- clean amorphous HfO₂ after replacing O with 2 F at 2.5 nm⁻², recoil ejection of HfF from the surface, kick along the outward surface normal applied to HfF as a unit, bridging ligands included, 3 Hf-O, 3 Hf-F and 1 F-Hf surface bonds, Hf 2.83 Å beneath the topmost atom, 1.19 nm² supercell, T = 0 K: PBEsol on r²SCAN geometries (remark: not checked against measurements; a learned potential made the glass) unrelaxed removal energy of neutral HfF (all atoms fixed) 20.92 eV
- initially bare Al(111), then modified (added F: 10.9 per nm²), recoil ejection of AlF from the surface, kick along the outward normal to the group AlF as a whole with ligands that it shared with its neighbours, which has 6 Al-Al and 1 F-Al bonds to the surface and whose Al lies 4.28 Å below the highest atom, 0.83 nm² cell at 0 K: PBEsol on r²SCAN geometries (remark: the same calculation in r2SCAN missed its lab check on differences between elements' cohesive energies) unrelaxed removal energy of neutral AlF (all atoms fixed) 4.42 eV